Computed values

* clean TiN(100) slab, surface Ti atom (bonded to 5 N, and to Cl of the adsorbate; 0.1 Å below the adsorbate-free surface's top heavy atom; one of 2 alike) beside reacted SiMe2Cl2 (split into C2H6ClSi (on Ti) and Cl (on Ti)), coverage = 0.86/nm2: r2SCAN+rVV10 (remark: other products may be lower) shortest bond length Ti-N 2.08 Å, longest bond length Ti-N 2.13 Å, bond length Ti-Cl (to the adsorbate) 2.59 Å